Relaxed structures from a DFT study of Pd on Si's site next to interstitial H in Si (Fd-3m)

They can include metastable forms and reference structures, such as a clean host or a free molecule. Learned potentials proposed many of the starting structures, and made any amorphous part.

A periodic cell (HPdSi255, charge +1), relaxed in r2SCAN:
257
Lattice="-10.8885 10.8885 10.8885 10.8885 -10.8885 10.8885 10.8885 10.8885 -10.8885" pbc="T T T"
Si 9.564 9.546 -9.519
Si 8.181 10.887 -8.165
Si 9.539 6.799 -6.789
Si 14.951 6.788 -6.781
Si 6.814 9.529 -6.807
Si 12.23 9.319 -6.597
Si 8.172 8.167 -5.445
Si 5.452 10.892 -5.446
Si 13.587 7.993 -5.271
Si 6.808 6.806 -4.084
Si 9.538 9.511 -4.076
Si 6.819 12.25 -4.089
Si 4.088 14.977 -4.078
Si 12.213 6.681 -3.959
Si 8.168 5.445 -2.722
Si 5.449 8.176 -2.73
Si 10.883 8.151 -2.692
Si 8.176 10.891 -2.722
Si 5.45 13.611 -2.725
Si 2.716 16.341 -2.716
Si 13.621 5.37 -2.648
Si 14.975 1.354 -1.353
Si 6.804 4.088 -1.365
Si 4.083 6.82 -1.373
Si 6.811 9.527 -1.363
Si 4.086 12.249 -1.367
Si 12.244 4.035 -1.313
Si 9.516 6.798 -1.341
Si 14.972 6.795 -1.346
Si 12.247 9.523 -1.347
Si 2.743 2.807 -0.084
Si 0.038 0.02 0.004
Si 5.423 0.038 -0.007
Si 10.884 -0.005 0.005
Si 16.341 -0.004 0.004
Si 8.169 2.729 -0.006
Si 13.615 2.691 0.031
Si 10.888 5.437 0.012
Si 5.453 5.468 -0.015
Si 2.721 8.174 -0.006
Si 8.164 8.171 0.009
Si 13.611 8.162 0.009
Si 5.447 10.891 -0.004
Si 2.721 13.606 -0.006
Si 5.432 16.337 0.005
Si 1.46 1.448 1.274
Si -1.348 4.083 1.349
Si 4.084 4.119 1.336
Si 9.518 -1.36 1.364
Si 4.045 -1.276 1.365
Si 12.245 1.343 1.379
Si 6.809 1.371 1.352
Si 17.704 1.359 1.363
Si 9.524 4.08 1.367
Si 14.975 4.076 1.369
Si 1.359 6.816 1.356
Si 6.803 6.814 1.365
Si 12.25 6.8 1.368
Si 4.083 9.53 1.357
Si 9.528 9.53 1.365
Si 1.357 12.247 1.354
Si 6.806 12.249 1.36
Si -1.359 14.969 1.358
Si 4.08 14.963 1.361
Si 1.376 17.676 1.358
Si 5.38 -2.682 2.739
Si 10.883 -2.72 2.722
Si 16.34 -2.72 2.719
Si 8.154 0.002 2.721
Si 13.613 -0.008 2.73
Si 0.038 2.718 2.703
Si 5.423 2.729 2.684
Si 10.884 2.717 2.727
Si 16.341 2.719 2.726
Si -2.71 5.44 2.725
Si 8.156 5.44 2.719
Si 13.612 5.438 2.726
Si 2.723 5.458 2.715
Si -0.001 8.171 2.722
Si 5.44 8.172 2.724
Si 10.885 8.162 2.723
Si -2.723 10.888 2.721
Si 2.72 10.888 2.72
Si 8.165 10.89 2.723
Si -0.001 13.604 2.719
Si 5.443 13.606 2.721
Si -2.712 16.333 2.72
Si 2.723 16.316 2.73
Si 0.023 19.035 2.711
Pd 2.498 -0.031 2.753
H 2.9 -1.19 3.914
Si 4.045 1.357 3.999
Si 9.518 -4.078 4.08
Si 14.974 -4.077 4.077
Si 6.791 -1.359 4.082
Si 12.245 -1.36 4.082
Si -1.324 1.353 4.064
Si 9.518 1.358 4.083
Si 14.976 1.362 4.086
Si -4.069 4.076 4.084
Si 1.357 4.1 4.073
Si 6.789 4.08 4.081
Si 12.248 4.079 4.085
Si -1.361 6.81 4.083
Si 4.078 6.814 4.084
Si 9.521 6.801 4.084
Si 14.975 6.799 4.083
Si 1.36 9.529 4.086
Si 6.804 9.53 4.084
Si 12.248 9.525 4.082
Si -1.361 12.245 4.081
Si 4.084 12.246 4.084
Si -4.078 14.974 4.083
Si 1.358 14.958 4.088
Si 6.8 14.967 4.085
Si 10.884 -5.437 5.438
Si 16.337 -5.436 5.435
Si 8.155 -2.721 5.443
Si 13.613 -2.712 5.434
Si 5.38 -0.017 5.404
Si 10.883 0.001 5.442
Si -2.697 2.714 5.437
Si 2.7 2.708 5.412
Si 8.144 2.711 5.437
Si 13.61 2.725 5.448
Si -5.438 5.44 5.444
Si 5.436 5.446 5.439
Si 10.881 5.437 5.442
Si -0.002 5.453 5.446
Si -2.726 8.169 5.446
Si 8.163 8.165 5.442
Si 13.609 8.16 5.44
Si -0.003 10.888 5.448
Si 5.447 10.887 5.449
Si -2.725 13.602 5.44
Si 2.723 13.601 5.449
Si 8.165 13.609 5.444
Si 0.023 0.011 5.464
Si 2.72 8.171 5.451
Si -0.006 16.303 5.46
Si 5.445 16.322 5.453
Si 6.801 -4.085 6.808
Si 12.245 -4.063 6.785
Si 4.063 -1.386 6.822
Si 9.518 -1.358 6.8
Si 14.974 -1.355 6.799
Si 1.376 1.365 6.823
Si 6.766 1.353 6.785
Si 12.247 1.361 6.802
Si -1.356 4.085 6.805
Si 4.083 4.072 6.789
Si 9.515 4.077 6.801
Si -4.084 6.806 6.806
Si 1.357 6.81 6.81
Si 6.804 6.804 6.805
Si 12.246 6.801 6.801
Si -1.367 9.527 6.81
Si 4.087 9.528 6.811
Si 9.527 9.527 6.801
Si -4.086 12.246 6.797
Si 1.361 12.243 6.811
Si 6.812 12.247 6.811
Si -1.373 14.952 6.813
Si 4.083 14.956 6.816
Si 13.615 -5.411 8.134
Si -5.436 13.625 8.143
Si 8.166 -5.444 8.167
Si 5.445 -2.73 8.178
Si 10.884 -2.716 8.16
Si 2.723 -0.008 8.183
Si 8.143 -0.005 8.151
Si 13.611 0.002 8.161
Si 0.001 2.729 8.172
Si 5.432 2.717 8.162
Si 10.881 2.719 8.159
Si -2.725 5.446 8.168
Si 2.716 5.438 8.158
Si 8.164 5.443 8.165
Si -5.452 8.172 8.165
Si -0.008 8.169 8.174
Si 5.45 8.167 8.171
Si 10.886 8.164 8.158
Si -2.732 10.892 8.171
Si 2.723 10.885 8.173
Si 8.178 10.886 8.171
Si 0 13.599 8.174
Si 5.449 13.601 8.173
Si 9.541 -9.515 9.527
Si 6.807 -6.806 9.528
Si 12.24 -6.753 9.476
Si 9.523 -4.075 9.522
Si 6.8 -1.362 9.533
Si 12.246 -1.357 9.52
Si -1.359 1.364 9.531
Si 4.08 1.362 9.536
Si 9.513 1.361 9.515
Si -4.086 4.088 9.529
Si 1.359 4.089 9.533
Si 6.802 4.082 9.523
Si 12.248 4.078 9.522
Si -6.805 6.822 9.538
Si -1.374 6.81 9.534
Si 4.088 6.801 9.523
Si 9.532 6.806 9.525
Si -4.1 9.529 9.531
Si 1.359 9.526 9.531
Si 6.819 9.526 9.535
Si -1.364 12.243 9.53
Si -6.804 12.274 9.492
Si 8.172 -8.166 10.888
Si 5.449 -5.45 10.898
Si 10.89 -5.431 10.879
Si 8.165 -2.721 10.89
Si -0.001 0.004 10.895
Si 5.443 0.001 10.893
Si 10.879 0 10.878
Si -2.726 2.727 10.89
Si 2.721 2.728 10.893
Si 8.163 2.721 10.884
Si 5.45 5.447 10.888
Si 10.889 5.439 10.882
Si -0.007 5.452 10.892
Si -8.189 8.199 10.903
Si -2.744 8.174 10.899
Si 2.722 8.163 10.886
Si 8.191 8.174 10.897
Si 9.526 -1.359 12.248
Si 6.819 6.811 12.25
Si 4.088 9.525 12.249
Si 6.812 -4.088 12.252
Si 4.084 -1.362 12.253
Si 1.357 1.369 12.252
Si 6.806 1.362 12.251
Si -1.375 4.096 12.25
Si 4.086 4.089 12.251
Si -4.123 6.826 12.258
Si 1.359 6.809 12.25
Si 5.447 -2.726 13.612
Si 2.72 0.002 13.611
Si -0.009 2.733 13.611
Si 5.447 2.726 13.609
Si 2.722 5.45 13.609
Si -2.745 5.46 13.616
Si 6.804 -1.361 14.97
Si -1.363 1.363 14.97
Si 4.083 1.365 14.969
Si 1.358 4.091 14.967
Si -0.001 0 16.328
Si 5.44 -0.002 16.327
Si 2.721 2.729 16.325
Si 4.078 -1.362 17.685
Si 1.359 1.367 17.683
Si -1.366 4.089 17.686
Si 4.083 4.095 17.679
Si 2.723 0.007 19.041
Si 0.001 2.732 19.041
Si 1.357 -1.351 20.399

A periodic cell (HPdSi255, net moment 1 μB), relaxed in r2SCAN:
257
Lattice="-10.8885 10.8885 10.8885 10.8885 -10.8885 10.8885 10.8885 10.8885 -10.8885" pbc="T T T"
Si 9.562 9.543 -9.529
Si 8.184 10.885 -8.168
Si 14.95 6.802 -6.785
Si 6.816 9.53 -6.807
Si 12.246 9.359 -6.672
Si 16.328 5.442 -5.44
Si 8.174 8.165 -5.446
Si 5.453 10.891 -5.445
Si 13.58 8.035 -5.309
Si 14.971 4.074 -4.076
Si 6.809 6.806 -4.085
Si 4.087 9.531 -4.088
Si 9.539 9.515 -4.078
Si 6.82 12.25 -4.088
Si 4.087 14.973 -4.083
Si 12.222 6.707 -3.985
Si 8.166 5.443 -2.722
Si 13.617 5.386 -2.662
Si 5.448 8.171 -2.727
Si 10.883 8.153 -2.697
Si 8.175 10.888 -2.722
Si 5.451 13.612 -2.725
Si 9.521 1.357 -1.358
Si 14.975 1.355 -1.356
Si 6.803 4.085 -1.365
Si 4.084 6.813 -1.37
Si 6.809 9.528 -1.363
Si 12.248 9.525 -1.351
Si 4.086 12.25 -1.366
Si 12.245 4.044 -1.322
Si 9.518 6.799 -1.345
Si 14.974 6.798 -1.35
Si 2.73 2.776 -0.066
Si 5.395 0.028 0.015
Si 10.882 -0.005 0.003
Si 16.341 -0.002 0.003
Si 8.161 2.722 -0.002
Si 13.613 2.696 0.025
Si 10.887 5.436 0.01
Si 5.445 5.453 -0.007
Si 2.721 8.168 -0.005
Si 8.162 8.168 0.008
Si 13.611 8.162 0.006
Si 0.002 10.887 0
Si 5.445 10.889 -0.003
Si 2.723 13.609 -0.004
Si 1.453 1.354 1.247
Si 4.084 4.094 1.346
Si 9.514 -1.358 1.365
Si 14.976 -1.36 1.363
Si 3.96 -1.261 1.375
Si 12.245 1.345 1.375
Si 6.794 1.37 1.36
Si 17.706 1.359 1.362
Si -1.329 4.059 1.356
Si 9.521 4.079 1.366
Si 14.976 4.076 1.366
Si 1.362 6.807 1.358
Si 6.802 6.808 1.364
Si 12.25 6.8 1.365
Si -1.359 9.526 1.361
Si 4.081 9.527 1.358
Si 9.527 9.529 1.363
Si 1.363 12.248 1.359
Si 6.804 12.251 1.359
Si -1.359 14.97 1.361
Si 4.079 14.97 1.361
Si 1.369 17.682 1.351
Si 5.351 -2.65 2.734
Si 10.88 -2.718 2.721
Si 16.341 -2.718 2.721
Si 8.149 0.004 2.723
Si 13.612 -0.005 2.73
Si 0.069 2.675 2.693
Si 5.45 2.749 2.716
Si 10.883 2.716 2.725
Si 16.343 2.718 2.725
Si -2.7 5.426 2.721
Si 2.725 5.446 2.717
Si 13.613 5.438 2.724
Si 8.171 5.453 2.723
Si 0.001 8.165 2.722
Si 5.439 8.167 2.723
Si 10.892 8.169 2.721
Si -2.721 10.886 2.721
Si 2.72 10.887 2.722
Si 8.164 10.89 2.721
Si 0.001 13.607 2.721
Si 5.442 13.61 2.72
Si -2.72 16.328 2.723
Si 2.72 16.327 2.727
Si 0.014 19.034 2.713
Pd 2.561 0.034 2.82
Si 9.514 -4.074 4.081
Si 14.974 -4.077 4.078
Si 12.245 -1.36 4.082
Si 6.778 -1.347 4.088
Si -1.319 1.347 4.066
Si 4.115 1.391 4.065
Si 9.517 1.36 4.085
Si 14.977 1.361 4.085
Si -4.067 4.074 4.084
Si 1.371 4.073 4.074
Si 6.812 4.098 4.085
Si 12.248 4.078 4.082
Si -1.356 6.801 4.084
Si 4.079 6.806 4.085
Si 9.532 6.81 4.082
Si -4.082 9.524 4.081
Si 1.359 9.526 4.087
Si 6.801 9.528 4.08
Si -1.359 12.246 4.081
Si 4.08 12.248 4.081
Si -4.083 14.969 4.082
Si 1.36 14.964 4.087
Si 6.798 14.973 4.083
Si -1.356 17.685 4.088
H 2.943 -0.877 4.16
Si 10.881 -5.436 5.436
Si 8.149 -2.715 5.439
Si 13.612 -2.713 5.435
Si 10.882 0 5.443
Si -2.694 2.709 5.434
Si 2.736 2.722 5.438
Si 8.156 2.72 5.446
Si 13.611 2.722 5.445
Si -5.436 5.439 5.443
Si 0.008 5.437 5.438
Si 5.443 5.448 5.446
Si 10.886 5.439 5.439
Si -2.722 8.163 5.444
Si 2.72 8.166 5.45
Si 8.163 8.167 5.439
Si 13.612 8.162 5.438
Si 5.439 10.887 5.441
Si -2.724 13.603 5.44
Si 2.721 13.605 5.448
Si 8.162 13.612 5.44
Si 0.028 -0.006 5.454
Si 5.429 0.02 5.451
Si -0.005 10.886 5.45
Si -0.007 16.312 5.455
Si 6.801 -4.083 6.806
Si 12.246 -4.068 6.788
Si 4.073 -1.374 6.814
Si 9.518 -1.359 6.803
Si 1.381 1.362 6.809
Si 6.804 1.36 6.82
Si 12.248 1.36 6.802
Si -1.354 4.082 6.804
Si 4.086 4.088 6.811
Si 9.523 4.081 6.804
Si -4.085 6.807 6.808
Si 1.357 6.803 6.809
Si 6.805 6.808 6.806
Si 12.248 6.8 6.796
Si -1.371 9.526 6.813
Si 4.084 9.526 6.809
Si 9.524 9.528 6.795
Si -4.085 12.246 6.797
Si 1.36 12.245 6.809
Si 6.8 12.248 6.798
Si -1.37 14.957 6.81
Si 13.612 -5.42 8.139
Si 10.883 8.161 8.148
Si -5.438 13.621 8.145
Si 8.165 -5.444 8.165
Si 5.443 -2.725 8.174
Si 10.884 -2.719 8.16
Si 2.725 -0.006 8.177
Si 8.167 -0.001 8.175
Si 13.611 0.001 8.162
Si 0.007 2.722 8.165
Si 5.443 2.725 8.173
Si 10.887 2.72 8.163
Si -2.723 5.444 8.166
Si 2.721 5.449 8.172
Si 8.165 5.444 8.166
Si 13.608 5.447 8.166
Si -5.452 8.171 8.167
Si -0.009 8.165 8.172
Si 5.449 8.169 8.172
Si -2.739 10.889 8.176
Si 2.722 10.885 8.171
Si 8.161 10.888 8.154
Si -0.002 13.601 8.173
Si 5.448 13.604 8.17
Si 6.808 -6.807 9.529
Si 12.245 -6.77 9.486
Si 9.526 -4.081 9.525
Si 6.805 -1.363 9.533
Si 12.248 -1.36 9.522
Si -1.358 1.366 9.528
Si 4.082 1.363 9.534
Si 9.53 1.361 9.531
Si -4.088 4.092 9.531
Si 1.358 4.089 9.531
Si 6.806 4.086 9.531
Si 12.25 4.079 9.523
Si -6.814 6.817 9.53
Si -1.378 6.812 9.536
Si 4.086 6.809 9.532
Si 9.531 6.806 9.524
Si -4.115 9.537 9.544
Si 1.357 9.526 9.53
Si 6.816 9.527 9.532
Si 12.235 9.529 9.5
Si -6.805 12.272 9.496
Si 9.52 12.255 9.504
Si 8.175 -8.169 10.885
Si 5.45 -5.45 10.895
Si 10.892 -5.441 10.882
Si 8.167 -2.724 10.891
Si -0.002 0.003 10.892
Si 5.444 0 10.892
Si -2.726 2.728 10.888
Si 2.72 2.728 10.891
Si 8.167 2.722 10.889
Si 10.889 5.439 10.882
Si -5.458 5.457 10.893
Si -0.01 5.452 10.89
Si 5.45 5.451 10.892
Si -8.188 8.192 10.886
Si -2.75 8.177 10.9
Si 2.722 8.169 10.892
Si 8.187 8.173 10.895
Si 1.356 6.81 12.25
Si 6.819 -4.096 12.253
Si 4.086 -1.364 12.252
Si 1.356 1.37 12.251
Si 6.806 1.361 12.251
Si -1.382 4.102 12.251
Si 4.085 4.089 12.25
Si -4.14 6.847 12.265
Si 6.817 6.811 12.251
Si 5.451 -2.73 13.61
Si 2.721 0.003 13.609
Si -0.012 2.735 13.609
Si 5.444 2.723 13.608
Si 2.721 5.45 13.608
Si -2.755 5.471 13.612
Si 4.088 -4.09 14.97
Si 1.364 -1.36 14.969
Si -1.364 1.364 14.968
Si 4.082 1.363 14.969
Si 1.356 4.091 14.967
Si -0.001 0.002 16.326
Si 5.442 -0.003 16.327
Si 2.72 2.728 16.325
Si 5.448 5.45 16.324
Si 4.08 -1.361 17.686
Si 1.359 1.366 17.683
Si -1.366 4.089 17.684
Si 4.083 4.093 17.68
Si 2.72 0.004 19.042
Si -0.002 2.73 19.04
Si 0.008 0.02 21.743

A periodic cell (HPdSi255, charge -1), relaxed in r2SCAN:
257
Lattice="-10.8885 10.8885 10.8885 10.8885 -10.8885 10.8885 10.8885 10.8885 -10.8885" pbc="T T T"
Si 8.168 10.885 -8.168
Si 12.177 9.439 -6.763
Si 6.805 9.529 -6.804
Si 10.875 5.437 -5.438
Si 13.537 8.114 -5.389
Si 8.157 8.161 -5.439
Si 5.445 10.892 -5.44
Si 10.868 10.853 -5.427
Si 14.97 4.089 -4.085
Si 6.798 6.803 -4.081
Si 4.083 9.529 -4.081
Si 9.504 9.52 -4.061
Si 6.808 12.254 -4.08
Si 4.083 14.991 -4.066
Si 12.231 6.751 -4.028
Si 8.164 5.444 -2.721
Si 13.61 5.414 -2.689
Si 5.439 8.165 -2.717
Si 10.877 8.158 -2.709
Si 2.724 10.89 -2.718
Si 8.15 10.886 -2.706
Si 5.446 13.62 -2.717
Si 2.725 16.363 -2.696
Si 4.086 1.381 -1.375
Si 6.807 4.083 -1.363
Si 4.082 6.801 -1.359
Si 1.365 9.525 -1.357
Si 4.083 12.255 -1.357
Si 1.363 14.983 -1.354
Si 12.251 4.062 -1.34
Si 9.52 6.803 -1.349
Si 6.793 9.528 -1.349
Si 5.438 0.035 0.008
Si 16.333 0.001 -0.001
Si 2.701 2.71 -0.016
Si 8.187 2.73 -0.009
Si 13.613 2.708 0.014
Si 19.051 2.722 -0.005
Si 0 5.433 -0.001
Si 5.438 5.434 0.003
Si 10.894 5.445 0.005
Si 2.721 8.16 0.004
Si 8.158 8.165 0.008
Si 0.013 10.888 0.013
Si 5.435 10.89 0.009
Si 2.725 13.62 0.005
Si 0.007 16.349 0.006
Si 1.403 1.256 1.286
Si 9.527 -1.357 1.363
Si 4.016 -1.163 1.435
Si 6.831 1.383 1.352
Si 12.251 1.351 1.369
Si 17.695 1.36 1.362
Si -1.339 4.051 1.364
Si 4.083 4.059 1.355
Si 9.538 4.089 1.364
Si 14.974 4.083 1.362
Si 1.362 6.793 1.363
Si 6.802 6.8 1.364
Si 12.255 6.81 1.361
Si -1.359 9.523 1.362
Si 4.077 9.524 1.367
Si 9.525 9.53 1.36
Si 1.368 12.254 1.367
Si 6.804 12.256 1.359
Si -1.359 14.98 1.363
Si 4.078 14.988 1.367
Si 1.357 17.722 1.37
Si 10.889 -2.721 2.72
Si 16.333 -2.72 2.722
Si 5.376 -2.628 2.736
Si 8.169 0.006 2.724
Si 13.613 -0.003 2.728
Si 0.05 2.648 2.683
Si 10.893 2.721 2.725
Si 16.335 2.723 2.724
Si 5.514 2.769 2.721
Si -2.709 5.425 2.719
Si 2.727 5.424 2.716
Si 13.614 5.446 2.723
Si 8.197 5.47 2.724
Si 0 8.157 2.722
Si 5.44 8.16 2.724
Si 10.9 8.18 2.72
Si -2.72 10.886 2.721
Si 2.719 10.888 2.727
Si 8.163 10.891 2.72
Si 0.002 13.616 2.722
Si 5.442 13.62 2.719
Si 2.717 16.353 2.727
Si -0.048 19.027 2.737
Pd 2.631 0.075 2.887
Si 4.247 1.339 4.026
Si 9.528 -4.08 4.083
Si 14.971 -4.082 4.08
Si 4.057 -4.049 4.098
Si 12.25 -1.362 4.085
Si 6.812 -1.348 4.101
Si -1.34 1.344 4.077
Si 9.532 1.363 4.087
Si 14.973 1.367 4.09
Si 1.376 4.034 4.06
Si -4.077 4.079 4.088
Si 6.85 4.119 4.084
Si 12.253 4.085 4.085
Si -1.354 6.789 4.084
Si 4.08 6.794 4.081
Si 9.548 6.825 4.083
Si -4.079 9.523 4.083
Si 1.358 9.522 4.084
Si 6.802 9.526 4.079
Si -1.358 12.25 4.08
Si 4.08 12.254 4.077
Si 1.359 14.981 4.084
Si -1.395 17.667 4.085
H 3.021 -0.68 4.273
Si 5.433 -5.425 5.437
Si 10.888 -5.443 5.441
Si 8.172 -2.72 5.445
Si 13.612 -2.72 5.443
Si 10.892 0.002 5.448
Si -2.71 2.709 5.435
Si 2.764 2.653 5.378
Si -5.44 5.446 5.449
Si 0.016 5.413 5.426
Si 5.45 5.439 5.441
Si 10.896 5.449 5.445
Si -2.718 8.158 5.445
Si 2.719 8.157 5.442
Si 8.166 8.167 5.441
Si -5.444 10.884 5.443
Si 0 10.887 5.444
Si 5.434 10.888 5.433
Si -2.725 13.604 5.441
Si 2.722 13.616 5.44
Si 5.5 0.031 5.485
Si 8.178 2.728 5.452
Si 13.614 2.733 5.455
Si 9.524 -6.802 6.801
Si 6.804 -4.078 6.804
Si 12.251 -4.08 6.801
Si 4.072 -1.362 6.782
Si 9.534 -1.361 6.812
Si 1.374 1.341 6.774
Si 6.851 1.364 6.846
Si 12.253 1.365 6.81
Si 4.086 4.049 6.775
Si -1.358 4.076 6.8
Si 9.537 4.088 6.809
Si -4.087 6.811 6.815
Si 1.359 6.788 6.797
Si 6.805 6.804 6.804
Si 12.252 6.81 6.806
Si -6.808 9.532 6.808
Si -1.361 9.524 6.805
Si 4.08 9.523 6.8
Si 9.522 9.53 6.801
Si -4.082 12.246 6.801
Si 1.365 12.25 6.8
Si 6.79 12.251 6.789
Si -1.368 14.963 6.807
Si 0.013 2.709 8.145
Si 2.727 5.423 8.147
Si 8.143 10.89 8.144
Si 10.882 -8.163 8.162
Si 8.163 -5.442 8.165
Si 13.608 -5.44 8.159
Si 5.437 -2.713 8.155
Si 10.892 -2.725 8.169
Si 2.725 -0.005 8.158
Si 8.197 0 8.195
Si 5.452 2.72 8.168
Si 10.897 2.729 8.174
Si -2.72 5.444 8.165
Si 8.169 5.446 8.167
Si -5.449 8.178 8.18
Si -0.001 8.157 8.163
Si 5.442 8.164 8.163
Si 10.887 8.168 8.16
Si -8.168 10.894 8.167
Si -2.722 10.889 8.168
Si 2.722 10.886 8.163
Si -5.44 13.615 8.154
Si 0.005 13.608 8.164
Si 5.441 13.613 8.161
Si 6.802 -6.804 9.526
Si 12.253 -6.802 9.516
Si 4.085 -4.08 9.526
Si 9.529 -4.088 9.53
Si 1.358 -1.359 9.524
Si 6.806 -1.363 9.526
Si -1.361 1.366 9.52
Si 4.082 1.359 9.522
Si 9.548 1.364 9.547
Si -4.091 4.103 9.536
Si 1.358 4.078 9.517
Si 6.806 4.085 9.529
Si -1.372 6.81 9.533
Si 4.081 6.793 9.515
Si 9.527 6.81 9.527
Si -4.091 9.544 9.538
Si 1.361 9.522 9.522
Si 6.801 9.526 9.524
Si 12.231 9.538 9.522
Si -1.351 12.248 9.522
Si 4.083 12.248 9.525
Si 9.493 12.252 9.494
Si -6.823 6.861 9.571
Si 10.846 10.906 10.845
Si 5.444 -5.441 10.888
Si 2.724 -2.717 10.886
Si 8.166 -2.726 10.888
Si -0.004 0.003 10.885
Si 5.446 0.002 10.886
Si -2.725 2.731 10.884
Si 2.719 2.721 10.883
Si 8.172 2.726 10.891
Si -0.003 5.444 10.882
Si 5.443 5.444 10.888
Si -5.456 5.474 10.901
Si -2.737 8.177 10.897
Si 2.723 8.16 10.881
Si 8.164 8.169 10.89
Si 0.003 10.884 10.887
Si -8.173 8.264 10.953
Si 4.087 -1.36 12.248
Si 1.354 1.367 12.247
Si 6.808 1.361 12.248
Si -1.378 4.101 12.25
Si 4.08 4.08 12.246
Si 1.36 6.804 12.245
Si 6.802 6.804 12.249
Si 4.083 9.525 12.246
Si 9.528 9.529 12.243
Si 6.815 -4.093 12.252
Si -4.128 6.858 12.273
Si 5.45 -2.726 13.609
Si 2.721 0.004 13.608
Si -0.011 2.732 13.607
Si 5.435 2.712 13.608
Si 2.721 5.444 13.608
Si 8.142 5.424 13.615
Si -2.746 5.473 13.61
Si 4.087 -4.082 14.973
Si 1.366 -1.353 14.972
Si -1.366 1.366 14.97
Si 4.08 1.356 14.971
Si -4.092 4.096 14.972
Si 1.359 4.084 14.969
Si 6.789 4.068 14.971
Si 2.725 -2.719 16.333
Si -0.003 0.005 16.33
Si -2.73 2.729 16.327
Si 2.72 2.721 16.33
Si 5.44 5.443 16.329
Si 1.358 1.364 17.693
Si 4.081 4.086 17.688
